Relaxed structures from a DFT study of the Si vacancy at the C core of the Lomer edge dislocation in SiC (F-43m)

They can include metastable forms and reference structures, such as a clean host or a free molecule. Learned potentials proposed many of the starting structures, and made any amorphous part.

The defect in the dipole's cell (C280Si279, charge -2), relaxed in r2SCAN:
559
Lattice="15.3561 -15.482 -1.5404 15.3562 15.482 1.5401 0 0 12.3218" pbc="T T T"
Si 15.253 -13.824 0
C 13.823 -12.671 0
C 16.93 -12.73 0
Si 15.724 -9.408 0.001
Si 18.816 -9.446 0.001
Si 12.699 -9.346 0
Si 9.695 -9.226 0
C 20.424 -8.357 0.001
C 14.248 -8.283 0
C 17.298 -8.312 0.001
C 8.178 -8.183 0
C 11.242 -8.222 0
Si 6.647 -5.158 0.001
Si 9.725 -5.158 0
Si 12.733 -5.074 0.001
Si 15.733 -4.991 0.001
Si 18.828 -4.946 0.002
Si 21.97 -4.88 0.001
Si 25.117 -4.883 0
C 8.186 -4.172 0
C 5.177 -4.053 0.001
C 11.197 -4.055 0
C 14.165 -3.909 0.001
C 17.219 -3.861 0.002
C 20.349 -3.787 0.003
C 26.747 -3.795 0
C 23.547 -3.694 0.001
Si 7.039 -1.033 0
Si 9.342 -1.034 0
Si 4.172 -0.673 0.001
Si 12.212 -0.675 0.001
Si 1.116 -0.581 0.002
Si 15.273 -0.58 0.002
Si 18.396 -0.504 0.006
Si 28.727 -0.519 0.001
Si 21.618 -0.304 0.031
Si 25.55 -0.348 0.021
C 24.438 1.132 0.141
C 15.054 -14.91 1.541
Si 14.026 -11.584 1.534
Si 17.098 -11.636 1.539
C 18.743 -10.566 1.54
C 15.631 -10.502 1.539
C 12.608 -10.423 1.519
Si 8.183 -7.179 1.541
Si 11.258 -7.196 1.536
Si 14.273 -7.207 1.537
Si 17.319 -7.195 1.54
Si 20.432 -7.203 1.54
Si 23.541 -7.208 1.54
C 6.637 -6.169 1.542
C 9.73 -6.171 1.54
C 12.767 -6.125 1.539
C 15.779 -6.09 1.54
C 18.865 -6.077 1.54
C 21.987 -6.039 1.54
Si 8.189 -3.17 1.541
Si 5.25 -3.011 1.541
Si 11.129 -3.012 1.54
Si 14.051 -2.82 1.541
Si 17.113 -2.752 1.541
Si 26.828 -2.669 1.54
Si 20.281 -2.648 1.541
Si 23.552 -2.528 1.541
C 6.773 -2.044 1.541
C 9.606 -2.045 1.54
C 3.928 -1.755 1.541
C 12.454 -1.758 1.54
C 15.478 -1.671 1.54
C 18.582 -1.608 1.541
C 28.528 -1.617 1.54
C 21.805 -1.467 1.541
C 25.326 -1.488 1.54
Si 6.224 1.439 1.54
Si 10.156 1.435 1.54
Si 3.022 1.599 1.541
Si 13.355 1.597 1.54
Si 16.48 1.664 1.541
Si 27.504 1.73 1.54
Si 19.605 1.782 1.541
C 24.747 1.92 1.54
C 8.183 2.412 1.54
Si 22.777 2.396 1.541
C 4.763 2.655 1.541
C 11.61 2.656 1.539
C 14.796 2.755 1.54
C 17.895 2.826 1.54
C 26.07 2.884 1.54
C 20.889 3.069 1.541
Si 6.616 5.943 1.541
Si 9.752 5.942 1.54
Si 12.906 6.036 1.54
Si 15.989 6.081 1.54
Si 18.997 6.16 1.541
Si 21.995 6.285 1.541
C 8.184 7.106 1.54
C 11.299 7.125 1.54
C 14.42 7.175 1.54
C 17.457 7.219 1.54
C 20.455 7.285 1.541
Si 18.995 10.413 1.541
Si 12.906 10.53 1.54
Si 15.997 10.492 1.54
C 14.515 11.62 1.54
C 17.565 11.578 1.541
C 24.438 1.132 2.94
Si 26.381 4.023 3.046
Si 15.302 -13.823 3.081
C 13.903 -12.66 3.082
C 16.958 -12.728 3.081
Si 15.73 -9.407 3.077
Si 18.819 -9.446 3.08
Si 12.704 -9.35 3.065
Si 9.699 -9.234 3.065
C 20.426 -8.357 3.08
C 14.251 -8.284 3.072
C 17.301 -8.311 3.079
C 8.184 -8.188 3.081
C 11.246 -8.227 3.069
Si 6.648 -5.157 3.082
Si 9.726 -5.159 3.08
Si 12.734 -5.074 3.078
Si 15.734 -4.992 3.079
Si 18.828 -4.946 3.079
Si 21.97 -4.88 3.08
Si 25.117 -4.883 3.08
C 8.188 -4.172 3.081
C 5.177 -4.053 3.081
C 11.198 -4.056 3.08
C 14.166 -3.91 3.08
C 17.22 -3.862 3.079
C 20.349 -3.786 3.078
C 26.747 -3.796 3.08
C 23.547 -3.694 3.08
Si 7.039 -1.033 3.08
Si 9.342 -1.034 3.08
Si 4.172 -0.673 3.08
Si 12.212 -0.675 3.08
Si 1.116 -0.581 3.08
Si 15.273 -0.581 3.079
Si 18.396 -0.504 3.076
Si 28.727 -0.519 3.079
Si 21.618 -0.304 3.051
Si 25.55 -0.348 3.06
C 5.892 0.379 3.081
C 10.488 0.377 3.08
C 2.79 0.515 3.081
C 13.593 0.515 3.08
C 16.693 0.575 3.081
C 19.814 0.679 3.079
C 27.318 0.652 3.087
C 22.818 1.122 3.056
Si 8.185 3.579 3.08
Si 4.895 3.762 3.081
Si 11.475 3.762 3.079
Si 14.623 3.847 3.079
Si 17.682 3.912 3.076
Si 20.631 4.096 3.06
Si 23.467 4.232 3.074
C 6.588 4.781 3.08
C 9.779 4.78 3.08
C 12.978 4.919 3.079
C 16.08 4.989 3.079
C 19.065 5.11 3.08
C 25.012 5.229 3.055
C 21.999 5.301 3.086
Si 11.294 8.277 3.08
Si 14.406 8.287 3.08
Si 17.445 8.285 3.081
Si 20.456 8.298 3.083
C 9.742 9.442 3.08
C 12.864 9.404 3.08
C 15.943 9.399 3.081
C 18.952 9.369 3.082
Si 14.631 12.721 3.081
Si 17.687 12.663 3.081
C 16.263 13.812 3.081
C 15.061 -14.908 4.621
Si 14.063 -11.571 4.62
Si 17.115 -11.633 4.621
C 18.753 -10.563 4.621
C 15.655 -10.494 4.621
C 12.666 -10.382 4.62
Si 8.187 -7.181 4.621
Si 11.263 -7.199 4.614
Si 14.277 -7.208 4.615
Si 17.321 -7.195 4.619
Si 20.433 -7.203 4.62
Si 23.541 -7.207 4.62
C 6.64 -6.171 4.622
C 9.734 -6.174 4.62
C 12.769 -6.127 4.616
C 15.781 -6.091 4.617
C 18.866 -6.077 4.619
C 21.987 -6.039 4.62
Si 8.19 -3.17 4.621
Si 5.25 -3.011 4.621
Si 11.129 -3.014 4.62
Si 14.048 -2.822 4.62
Si 17.108 -2.754 4.618
Si 26.822 -2.663 4.616
Si 20.274 -2.649 4.613
Si 23.544 -2.527 4.617
C 6.773 -2.044 4.621
C 9.607 -2.046 4.621
C 3.928 -1.755 4.621
C 12.452 -1.758 4.62
C 15.474 -1.672 4.62
C 18.574 -1.607 4.617
C 28.525 -1.615 4.621
C 21.794 -1.458 4.606
C 25.309 -1.475 4.611
Si 6.231 1.438 4.621
Si 10.15 1.436 4.62
Si 3.04 1.599 4.621
Si 13.339 1.597 4.62
Si 16.434 1.661 4.62
Si 27.635 1.747 4.62
Si 19.463 1.76 4.615
Si 22.277 2.079 4.611
Si 24.832 2.083 4.563
C 8.184 2.41 4.62
C 4.772 2.655 4.621
C 11.602 2.656 4.62
C 14.773 2.757 4.62
C 17.83 2.829 4.62
C 26.38 3.04 4.625
C 20.72 3.053 4.613
C 23.55 3.325 4.649
Si 6.617 5.943 4.62
Si 9.752 5.942 4.62
Si 12.905 6.036 4.619
Si 15.989 6.081 4.619
Si 18.999 6.16 4.619
Si 22.002 6.282 4.624
C 8.185 7.107 4.62
C 11.299 7.126 4.62
C 14.42 7.175 4.62
C 17.458 7.218 4.621
C 20.458 7.282 4.626
Si 18.995 10.414 4.622
Si 12.907 10.53 4.621
Si 15.997 10.492 4.621
C 14.515 11.62 4.621
C 17.565 11.578 4.621
C 24.351 1.062 6.134
Si 15.306 -13.823 6.161
C 13.908 -12.657 6.161
C 16.963 -12.726 6.161
Si 15.741 -9.401 6.161
Si 18.824 -9.444 6.162
Si 12.73 -9.327 6.161
Si 9.726 -9.209 6.161
C 20.429 -8.355 6.161
C 14.269 -8.27 6.161
C 17.309 -8.307 6.162
C 8.187 -8.191 6.161
C 11.266 -8.21 6.161
Si 6.649 -5.158 6.161
Si 9.728 -5.161 6.161
Si 12.732 -5.079 6.161
Si 15.732 -4.995 6.161
Si 18.825 -4.947 6.159
Si 21.967 -4.881 6.16
Si 25.115 -4.882 6.16
C 8.189 -4.173 6.161
C 5.178 -4.054 6.161
C 11.198 -4.058 6.161
C 14.163 -3.913 6.161
C 17.216 -3.863 6.16
C 20.345 -3.787 6.157
C 26.744 -3.791 6.16
C 23.543 -3.693 6.159
Si 7.039 -1.034 6.161
Si 9.341 -1.035 6.161
Si 4.174 -0.674 6.161
Si 12.206 -0.676 6.161
Si 1.119 -0.583 6.161
Si 15.259 -0.584 6.161
Si 18.365 -0.516 6.16
Si 28.724 -0.52 6.161
Si 21.558 -0.365 6.157
Si 25.525 -0.369 6.153
C 5.894 0.379 6.161
C 10.483 0.378 6.16
C 2.794 0.516 6.162
C 13.583 0.515 6.16
C 16.671 0.575 6.161
C 19.767 0.675 6.161
C 27.32 0.667 6.162
C 22.722 1.068 6.166
Si 8.186 3.579 6.161
Si 4.903 3.763 6.162
Si 11.471 3.762 6.16
Si 14.614 3.849 6.16
Si 17.665 3.915 6.159
Si 20.617 4.096 6.156
Si 26.467 4.09 6.158
Si 23.544 4.285 6.171
C 6.592 4.781 6.161
C 9.778 4.78 6.16
C 12.974 4.92 6.16
C 16.072 4.992 6.16
C 19.059 5.107 6.16
C 22.015 5.274 6.162
C 25.07 5.269 6.162
Si 11.294 8.277 6.16
Si 14.406 8.287 6.16
Si 17.445 8.285 6.161
Si 20.457 8.299 6.163
C 9.742 9.443 6.161
C 12.863 9.404 6.161
C 15.944 9.399 6.161
C 18.952 9.369 6.162
Si 14.63 12.722 6.161
Si 17.687 12.663 6.161
C 16.263 13.813 6.16
C 15.061 -14.908 7.701
Si 14.063 -11.571 7.703
Si 17.115 -11.633 7.702
C 18.753 -10.563 7.702
C 15.655 -10.494 7.702
C 12.666 -10.382 7.702
Si 8.187 -7.181 7.702
Si 11.263 -7.199 7.709
Si 14.277 -7.207 7.707
Si 17.321 -7.194 7.703
Si 20.432 -7.202 7.702
Si 23.541 -7.207 7.702
C 6.64 -6.171 7.701
C 9.734 -6.174 7.702
C 12.769 -6.126 7.706
C 15.78 -6.09 7.705
C 18.865 -6.075 7.703
C 21.986 -6.038 7.702
Si 8.189 -3.171 7.701
Si 5.25 -3.012 7.701
Si 11.128 -3.014 7.701
Si 14.045 -2.824 7.702
Si 17.101 -2.758 7.702
Si 20.262 -2.664 7.702
Si 26.823 -2.666 7.701
Si 23.538 -2.537 7.702
C 6.772 -2.045 7.701
C 9.606 -2.046 7.701
C 3.928 -1.756 7.701
C 12.45 -1.759 7.701
C 15.469 -1.674 7.701
C 18.565 -1.613 7.702
C 28.524 -1.615 7.701
C 21.776 -1.483 7.702
C 25.309 -1.48 7.701
Si 6.233 1.438 7.701
Si 10.147 1.436 7.701
Si 3.043 1.598 7.702
Si 13.334 1.598 7.701
Si 16.423 1.661 7.701
Si 19.444 1.758 7.702
Si 27.639 1.752 7.701
Si 22.254 2.081 7.702
Si 24.824 2.078 7.701
C 8.184 2.41 7.701
C 4.775 2.655 7.702
C 11.599 2.656 7.7
C 14.767 2.758 7.701
C 17.819 2.83 7.701
C 26.378 3.042 7.701
C 20.703 3.05 7.702
C 23.542 3.318 7.702
Si 6.619 5.944 7.701
Si 9.752 5.942 7.701
Si 12.904 6.037 7.701
Si 15.987 6.082 7.701
Si 18.998 6.159 7.702
Si 22.002 6.275 7.702
C 8.186 7.108 7.701
C 11.299 7.126 7.701
C 14.419 7.176 7.701
C 17.457 7.217 7.701
C 20.461 7.279 7.702
Si 18.994 10.415 7.701
Si 12.905 10.532 7.701
Si 15.997 10.492 7.701
C 14.514 11.62 7.701
C 17.564 11.579 7.701
Si 15.302 -13.823 9.242
C 13.903 -12.66 9.24
C 16.958 -12.728 9.241
Si 15.73 -9.406 9.246
Si 18.819 -9.445 9.243
C 20.425 -8.356 9.242
C 17.301 -8.31 9.244
C 8.183 -8.188 9.241
Si 6.648 -5.157 9.241
Si 9.726 -5.158 9.242
Si 12.733 -5.075 9.244
Si 15.732 -4.992 9.245
Si 18.825 -4.947 9.245
Si 21.967 -4.881 9.244
Si 25.115 -4.882 9.242
C 8.187 -4.172 9.241
C 5.177 -4.053 9.241
C 11.197 -4.056 9.242
C 14.164 -3.91 9.243
C 17.217 -3.861 9.245
C 20.345 -3.786 9.247
C 26.743 -3.791 9.243
C 23.543 -3.693 9.244
Si 7.039 -1.034 9.241
Si 9.34 -1.035 9.241
Si 4.174 -0.674 9.242
Si 12.206 -0.676 9.241
Si 1.119 -0.583 9.242
Si 15.259 -0.584 9.242
Si 18.365 -0.516 9.244
Si 28.724 -0.52 9.242
Si 21.558 -0.365 9.247
Si 25.525 -0.369 9.25
C 5.894 0.379 9.242
C 10.483 0.377 9.241
C 2.794 0.516 9.242
C 13.583 0.515 9.241
C 16.671 0.575 9.241
C 19.767 0.675 9.242
C 27.32 0.667 9.241
C 22.722 1.068 9.237
Si 8.186 3.579 9.242
Si 4.903 3.763 9.242
Si 11.471 3.762 9.241
Si 14.614 3.849 9.242
Si 17.665 3.915 9.243
Si 20.617 4.096 9.248
Si 26.467 4.09 9.244
Si 23.543 4.284 9.232
C 6.592 4.781 9.242
C 9.778 4.78 9.241
C 12.974 4.92 9.241
C 16.072 4.992 9.241
C 19.059 5.107 9.243
C 22.015 5.274 9.241
C 25.07 5.269 9.241
Si 11.293 8.278 9.241
Si 14.405 8.288 9.242
Si 17.445 8.285 9.242
Si 20.457 8.299 9.24
C 9.741 9.444 9.242
C 12.862 9.406 9.242
C 15.944 9.399 9.241
C 18.952 9.37 9.24
Si 14.63 12.722 9.241
Si 17.687 12.663 9.242
C 16.263 13.812 9.242
Si 12.704 -9.349 9.257
Si 9.699 -9.234 9.257
C 14.251 -8.284 9.251
C 11.246 -8.227 9.253
C 24.351 1.062 9.269
C 15.054 -14.91 10.781
Si 14.026 -11.583 10.788
Si 17.098 -11.636 10.783
C 18.743 -10.565 10.783
C 15.631 -10.502 10.784
C 12.608 -10.422 10.803
Si 8.183 -7.179 10.782
Si 11.258 -7.196 10.786
Si 14.273 -7.207 10.786
Si 17.318 -7.195 10.784
Si 20.431 -7.203 10.783
Si 23.541 -7.208 10.782
C 6.637 -6.169 10.781
C 9.73 -6.171 10.782
C 12.766 -6.125 10.784
C 15.778 -6.09 10.784
C 18.864 -6.077 10.784
C 21.986 -6.039 10.783
Si 8.188 -3.17 10.782
Si 5.25 -3.012 10.782
Si 11.128 -3.013 10.782
Si 14.048 -2.82 10.783
Si 17.108 -2.753 10.786
Si 26.822 -2.663 10.786
Si 20.274 -2.649 10.791
Si 23.544 -2.527 10.786
C 6.772 -2.044 10.782
C 9.605 -2.045 10.782
C 3.927 -1.755 10.782
C 12.452 -1.757 10.782
C 15.474 -1.671 10.783
C 18.575 -1.607 10.787
C 28.525 -1.615 10.782
C 21.794 -1.458 10.798
C 25.309 -1.475 10.792
Si 6.231 1.438 10.782
Si 10.15 1.435 10.782
Si 3.04 1.599 10.782
Si 13.339 1.597 10.782
Si 16.434 1.661 10.783
Si 27.635 1.747 10.783
Si 19.464 1.76 10.788
Si 22.277 2.079 10.793
Si 24.832 2.083 10.839
C 8.184 2.41 10.782
C 4.772 2.655 10.782
C 11.602 2.655 10.781
C 14.773 2.757 10.781
C 17.83 2.829 10.782
C 26.38 3.04 10.777
C 20.72 3.053 10.79
C 23.551 3.324 10.754
Si 6.617 5.943 10.782
Si 9.752 5.942 10.782
Si 12.905 6.036 10.782
Si 15.989 6.081 10.783
Si 18.999 6.16 10.784
Si 22.002 6.282 10.779
C 8.185 7.107 10.782
C 11.299 7.126 10.781
C 14.42 7.175 10.782
C 17.458 7.218 10.782
C 20.458 7.282 10.778
Si 18.994 10.414 10.781
Si 12.905 10.532 10.782
Si 15.997 10.492 10.782
C 14.514 11.62 10.782
C 17.564 11.578 10.782
C 5.892 0.379 12.322
C 10.488 0.377 12.321
C 2.79 0.515 12.322
C 13.593 0.515 12.321
C 16.693 0.576 12.322
C 19.814 0.679 12.324
C 27.318 0.652 12.316
C 22.818 1.123 12.347
Si 8.185 3.579 12.322
Si 4.895 3.762 12.323
Si 11.475 3.761 12.321
Si 14.623 3.847 12.323
Si 17.682 3.912 12.327
Si 20.631 4.096 12.344
Si 23.468 4.232 12.328
C 6.588 4.781 12.322
C 9.779 4.78 12.322
C 12.978 4.919 12.321
C 16.08 4.989 12.323
C 19.065 5.109 12.323
C 25.013 5.229 12.348
C 21.999 5.301 12.318
Si 11.294 8.277 12.322
Si 14.406 8.287 12.322
Si 17.445 8.285 12.322
Si 20.456 8.298 12.32
C 9.741 9.443 12.322
C 12.863 9.404 12.321
C 15.943 9.4 12.322
C 18.952 9.369 12.321
Si 14.63 12.722 12.322
Si 17.687 12.663 12.322
C 16.263 13.813 12.323
Si 26.381 4.023 12.356
